Crystal	Case	Theory	Remark	Result
As-site-doped AlAs (F-43m) with 6.8×10²⁰ S atoms per cm³ (3.12% of that sublattice)	periodic array of neutral dopants, at the undoped r2SCAN lattice, no spin-orbit coupling	LAK on r²SCAN geometries	not checked against measurements	dopant scattering potential for electrons (rms matrix element times cell volume, between states 1.11 Å⁻¹ apart and 0.00 eV from the band edge) 41 eV Å³
BP (F-43m) with a substitutional tellurium concentration of 1.3×10²¹ cm⁻³ (3.12% of the phosphorus sublattice)	periodic array of neutral dopants, at the undoped r2SCAN lattice, no spin-orbit coupling	TASK on r²SCAN geometries	not checked against measurements	dopant scattering potential for electrons (rms matrix element times cell volume, between states 0.69 Å⁻¹ apart and 0.04 eV from the band edge) 9 eV Å³
2H-WSe2 (P63/mmc) with S on 2.08% of the Se sites (6.7×10²⁰ cm⁻³)	bulk layered crystal, periodic array of neutral dopants, at the undoped r2SCAN+rVV10 lattice, no spin-orbit coupling	TASK on r²SCAN+rVV10 geometries	not checked against measurements	dopant scattering potential for electrons (rms matrix element times cell volume, between states 0.64 Å⁻¹ apart and 0.01 eV from the band edge) 8 eV Å³
ZnO (P63mc) with Mn on 1.39% of the Zn sites (5.9×10²⁰ cm⁻³)	periodic array of neutral dopants, at the undoped r2SCAN lattice, no spin-orbit coupling	LAK on r²SCAN geometries	not checked against measurements	dopant scattering potential for electrons (rms matrix element times cell volume, between states 0.40 Å⁻¹ apart and 0.54 eV from the band edge) 25 eV Å³
In-doped GaN (P63mc, 6.25% of Ga sites substituted, 2.7×10²¹ cm⁻³)	periodic array of neutral dopants, at the undoped r2SCAN lattice, no spin-orbit coupling	LAK on r²SCAN geometries	not checked against measurements	dopant scattering potential for electrons (rms matrix element times cell volume, between states 0.61 Å⁻¹ apart and 1.21 eV from the band edge) 41 eV Å³
InSb (F-43m) with Tl on 3.12% of the In sites (4.5×10²⁰ cm⁻³)	periodic array of neutral dopants, at the undoped r2SCAN+rVV10 lattice, no spin-orbit coupling	LAK on r²SCAN geometries	not checked against measurements	dopant scattering potential for electrons (rms matrix element times cell volume, between states 0.83 Å⁻¹ apart and 0.74 eV from the band edge) 91 eV Å³
In2O3 (Ia-3) with Tl on 1.56% of the In sites (4.8×10²⁰ cm⁻³)	periodic array of neutral dopants, site beside 6 O, at the undoped r2SCAN lattice, site symmetry 2, no spin-orbit coupling	TASK on r²SCAN geometries	not checked against measurements; another form is close in energy, and other methods may prefer it	dopant scattering potential for electrons (rms matrix element times cell volume, between states 0.54 Å⁻¹ apart and 0.99 eV from the band edge) 190 eV Å³
α-Ga2O3 (R-3c) with W on 6.25% of the Ga sites (2.6×10²¹ cm⁻³)	periodic array of neutral dopants, at the undoped r2SCAN lattice, no spin-orbit coupling	HSE06 on r²SCAN geometries	not checked against measurements	dopant scattering potential for electrons (rms matrix element times cell volume, between states 0.86 Å⁻¹ apart and 1.91 eV from the band edge) 11 eV Å³
wurtzite CdSe, space group P6₃mc (No. 186), doped with Cl at 1.39% of the Se sites (2.4×10^20 cm^-3)	periodic array of neutral dopants, at the undoped r2SCAN+rVV10 lattice, no spin-orbit coupling	TASK on r²SCAN geometries	not checked against measurements	dopant scattering potential for electrons (rms matrix element times cell volume, between states 0.30 Å⁻¹ apart and 0.56 eV from the band edge) 160 eV Å³
anatase TiO₂ (I41/amd) with Sb at 6.25% of the Ti positions and a dopant density of 1.8 × 10²¹ /cm³	periodic array of neutral dopants, at the undoped r2SCAN lattice, no spin-orbit coupling	TASK on r²SCAN geometries	not checked against measurements	dopant scattering potential for electrons (rms matrix element times cell volume, between states 0.66 Å⁻¹ apart and 0.12 eV from the band edge) 37 eV Å³
InGaZnO4 (R3m) with La on 11.1% of the Ga sites (1.4×10²¹ cm⁻³)	crystal with Ga and Zn in separate layers, periodic array of neutral dopants, at the undoped r2SCAN lattice, no spin-orbit coupling	TASK on r²SCAN geometries	not checked against measurements	dopant scattering potential for electrons (rms matrix element times cell volume, between states 0.73 Å⁻¹ apart and 1.51 eV from the band edge) 60 eV Å³
P-site-doped AlP (F-43m) with 3.8×10²⁰ S atoms per cm³ (1.56% of that sublattice)	periodic array of neutral dopants, at the undoped r2SCAN lattice, no spin-orbit coupling	LAK on r²SCAN geometries	not checked against measurements	dopant scattering potential for electrons (rms matrix element times cell volume, between states 1.15 Å⁻¹ apart and 0.00 eV from the band edge) 67 eV Å³
lutetium-doped R3m InGaZnO₄ with a dopant concentration of 1.4×10²¹ cm⁻³ (11.1% of the gallium sites)	crystal with Ga and Zn in separate layers, periodic array of neutral dopants, at the undoped r2SCAN lattice, no spin-orbit coupling	LAK on r²SCAN geometries	not checked against measurements	dopant scattering potential for electrons (rms matrix element times cell volume, between states 0.73 Å⁻¹ apart and 1.51 eV from the band edge) 45 eV Å³
wurtzite CdSe, space group P6₃mc (No. 186), doped with In at 2.78% of the Cd sites (4.9×10^20 cm^-3)	periodic array of neutral dopants, at the undoped r2SCAN+rVV10 lattice, no spin-orbit coupling	r2SCAN	not checked against measurements	dopant scattering potential for electrons (rms matrix element times cell volume, between states 0.45 Å⁻¹ apart and 0.98 eV from the band edge) 220 eV Å³
Y-doped GaN (P63mc, 2.78% of Ga sites substituted, 1.2×10²¹ cm⁻³)	periodic array of neutral dopants, at the undoped r2SCAN lattice, no spin-orbit coupling	HSE06 on r²SCAN geometries	not checked against measurements	dopant scattering potential for electrons (rms matrix element times cell volume, between states 0.61 Å⁻¹ apart and 1.21 eV from the band edge) 31 eV Å³
InP (F-43m) with Ga on 6.25% of the In sites (1.2×10²¹ cm⁻³)	periodic array of neutral dopants, at the undoped r2SCAN+rVV10 lattice, no spin-orbit coupling	TASK on r²SCAN geometries	not checked against measurements	dopant scattering potential for electrons (rms matrix element times cell volume, between states 1.07 Å⁻¹ apart and 0.81 eV from the band edge) 24 eV Å³
rutile GeO₂ (P42/mnm) with Ti/(Ti+Ge) = 6.25% (2.2×10²¹ cm⁻³)	periodic array of neutral dopants, at the undoped r2SCAN lattice, no spin-orbit coupling	LAK on r²SCAN geometries	not checked against measurements	dopant scattering potential for electrons (rms matrix element times cell volume, between states 0.90 Å⁻¹ apart and 1.89 eV from the band edge) 39 eV Å³
α-Ga₂O₃ (R-3c) doped with Sn on 6.25% of the Ga sites (2.6×10²¹ cm⁻³)	periodic array of neutral dopants, at the undoped r2SCAN lattice, no spin-orbit coupling	r2SCAN	not checked against measurements	dopant scattering potential for electrons (rms matrix element times cell volume, between states 0.86 Å⁻¹ apart and 1.91 eV from the band edge) 88 eV Å³
Zr-doped cubic SrTiO₃ (Pm-3m) with 6.25% of the Ti sites substituted (1.0×10²¹ cm⁻³)	periodic array of neutral dopants, at the undoped r2SCAN lattice, no spin-orbit coupling	HSE06 on r²SCAN geometries	not checked against measurements; forms that distort the whole host were lower	dopant scattering potential for electrons (rms matrix element times cell volume, between states 0.80 Å⁻¹ apart and 0.09 eV from the band edge) 69 eV Å³
BP (F-43m) with a substitutional oxygen concentration of 2.7×10²¹ cm⁻³ (6.25% of the phosphorus sublattice)	periodic array of neutral dopants, at the undoped r2SCAN lattice, site symmetry 3m, no spin-orbit coupling	TASK on r²SCAN geometries	not checked against measurements	dopant scattering potential for electrons (rms matrix element times cell volume, between states 1.39 Å⁻¹ apart and 0.10 eV from the band edge) 14 eV Å³
InSb (F-43m) with Al on 3.12% of the In sites (4.5×10²⁰ cm⁻³)	periodic array of neutral dopants, at the undoped r2SCAN+rVV10 lattice, no spin-orbit coupling	HSE06 on r²SCAN geometries	not checked against measurements	dopant scattering potential for electrons (rms matrix element times cell volume, between states 0.83 Å⁻¹ apart and 0.74 eV from the band edge) 33 eV Å³
ZnO (P63mc) with P on 2.78% of the Zn sites (1.2×10²¹ cm⁻³)	periodic array of neutral dopants, at the undoped r2SCAN lattice, site symmetry m, no spin-orbit coupling	LAK on r²SCAN geometries	not checked against measurements; another form is close in energy, and other methods may prefer it	dopant scattering potential for electrons (rms matrix element times cell volume, between states 0.60 Å⁻¹ apart and 1.05 eV from the band edge) 140 eV Å³
Zn₂SnO₄ (P₄₁₂₂) with 6.25% of the Zn sites occupied by Al (1.5×10²¹ cm⁻³)	periodic array of neutral dopants, site beside 6 O, at the undoped r2SCAN lattice, site symmetry 2, no spin-orbit coupling	r2SCAN	not checked against measurements	dopant scattering potential for electrons (rms matrix element times cell volume, between states 0.81 Å⁻¹ apart and 1.69 eV from the band edge) 10 eV Å³
rutile GeO₂ (P42/mnm) with Ti/(Ti+Ge) = 4.17% (1.5×10²¹ cm⁻³)	periodic array of neutral dopants, at the undoped r2SCAN lattice, no spin-orbit coupling	r2SCAN	not checked against measurements	dopant scattering potential for electrons (rms matrix element times cell volume, between states 0.73 Å⁻¹ apart and 1.54 eV from the band edge) 48 eV Å³